Calculations on a single Ru adatom on the Co(0001) surface alloy with 25 at.% Ti in the outermost layer with transition-state theory on r²SCAN+rVV10 with RPBE's prefactor (remark: not checked against measurements; the added element's arrangement is assumed) yield a rate per path of hopping in the easiest direction (25 °C) of 250 s⁻¹, a rate per path of hopping in the easiest direction (100 °C) of 26000 s⁻¹, a rate per path of hopping in the easiest direction (250 °C) of 5e+06 s⁻¹ and a rate per path of hopping in the easiest direction (400 °C) of 9.4e+07 s⁻¹.
Calculations on a single Cu adatom on Ru(0001) with Au in a quarter of its top layer with transition-state theory on PBEsol with r²SCAN+rVV10's prefactor (remark: not checked against measurements; the added element's arrangement is assumed) yield a rate per path of hopping in the easiest direction (25 °C) of 660000 s⁻¹, a rate per path of hopping in the easiest direction (100 °C) of 1.3e+07 s⁻¹, a rate per path of hopping in the easiest direction (250 °C) of 3.9e+08 s⁻¹ and a rate per path of hopping in the easiest direction (400 °C) of 2.5e+09 s⁻¹.
Calculations on a single Cu adatom on Cu(100) with a quarter monolayer of Cl with transition-state theory on RPBE (remark: not checked against measurements; the added element's arrangement is assumed; the prefactor is assumed, and may be tenfold off) yield a rate per path of hopping in the easiest direction (25 °C) of 7.5e+06 s⁻¹, a rate per path of hopping in the easiest direction (100 °C) of 1.5e+08 s⁻¹, a rate per path of hopping in the easiest direction (250 °C) of 4.6e+09 s⁻¹ and a rate per path of hopping in the easiest direction (400 °C) of 3.4e+10 s⁻¹.
With transition-state theory on RPBE with r²SCAN+rVV10's prefactor, we obtain for a W self-adatom on W(110) with 25 at.% Ru in the outermost layer (remark: not checked against measurements; the added element's arrangement is assumed) a rate per path of hopping in the easiest direction (25 °C) of 1.9e-08 s⁻¹, a rate per path of hopping in the easiest direction (100 °C) of 0.00021 s⁻¹, a rate per path of hopping in the easiest direction (250 °C) of 8.1 s⁻¹ and a rate per path of hopping in the easiest direction (400 °C) of 2900 s⁻¹.
With transition-state theory on PBEsol with r²SCAN+rVV10's prefactor, we obtain for a single Mg adatom on the Mo(110) surface (remark: the same calculation in r2SCAN+rVV10 missed its lab check on barriers) a rate per path of hopping in the easiest direction (25 °C) of 2e+09 s⁻¹, a rate per path of hopping in the easiest direction (100 °C) of 8.6e+09 s⁻¹, a rate per path of hopping in the easiest direction (250 °C) of 4.5e+10 s⁻¹ and a rate per path of hopping in the easiest direction (400 °C) of 1.1e+11 s⁻¹.
Calculations on a single Ru adatom on one layer of pseudomorphic Nb on Ta(110) with transition-state theory on r²SCAN+rVV10 (remark: not checked against measurements; the added element's arrangement is assumed) yield a rate per path of hopping in the easiest direction (25 °C) of 3500 s⁻¹, a rate per path of hopping in the easiest direction (100 °C) of 190000 s⁻¹, a rate per path of hopping in the easiest direction (250 °C) of 1.8e+07 s⁻¹ and a rate per path of hopping in the easiest direction (400 °C) of 2.2e+08 s⁻¹.
With transition-state theory on PBEsol with r²SCAN+rVV10's prefactor, we obtain for a single Ir adatom on the Rh(100) surface (remark: the same calculation in r2SCAN+rVV10 missed its lab check on barriers; functionals disagree on its spin) a rate per path of hopping in the easiest direction (25 °C) of 2.2e-09 s⁻¹, a rate per path of hopping in the easiest direction (100 °C) of 3.7e-05 s⁻¹, a rate per path of hopping in the easiest direction (250 °C) of 2.4 s⁻¹ and a rate per path of hopping in the easiest direction (400 °C) of 1100 s⁻¹.
Calculations on one adsorbed Ir atom on the bare (100) surface of TiN with transition-state theory on r²SCAN+rVV10 (remark: this method missed its lab check on barriers) yield a rate per path of hopping in the easiest direction (25 °C) of 140 s⁻¹, a rate per path of hopping in the easiest direction (100 °C) of 13000 s⁻¹, a rate per path of hopping in the easiest direction (250 °C) of 2.4e+06 s⁻¹ and a rate per path of hopping in the easiest direction (400 °C) of 4.3e+07 s⁻¹.